Calculated properties

- 4H-silicon carbide, pair made of Mg substituting for Si and Be substituting for Si, 4H polytype, charge -1, spin 1/2, on the hexagonal site of Si and the hexagonal site of Si, about C1 symmetry, nucleus: C with 1 Be at 1.78 Å, 2 Si at 1.86 Å and 1 Mg at 2.19 Å, 3.6 Å from the atom with the most spin: DD-PBE0 on HSE06 geometries (remark: may be spin-contaminated) isotropic ¹³C hyperfine coupling constant 4.47 MHz, anisotropic ¹³C HFC A_aniso (A∥ = A_iso + 2A_aniso) 16.4 MHz, spin density integrated over the atom's Voronoi cell 0.173 electrons